## LaAgAl (#189)
r2SCAN results
volume per atom: 24 Å3/atom

## ZrRuAu2 (#123)
r2SCAN results
volume per atom: 17 Å3/atom